Simulation summary

Within r²SCAN, Ba2RuO3 (space group Immm) is found to have a stiffness matrix element C11 of 138 GPa, a stiffness matrix element C12 of 70.4 GPa, a stiffness matrix element C13 of 89.0 GPa, a stiffness matrix element C22 of 130 GPa, a stiffness matrix element C23 of 64.8 GPa and a stiffness matrix element C33 of 169 GPa.